At the r²SCAN level, Fe3Mn2Si in P63/mmc (substrate: Cu(111)) shows an epitaxial strain on Cu(111) (best simple match) of 5.7 %, a misfit strain for the best symmetry-preserving match to Cu(111) of 5.7 %, a misfit strain for the best simple symmetry-preserving match to Cu(111) of 5.7 % and a smallest commensurate supercell area on Cu(111) with at most 2% strain of 138 Å².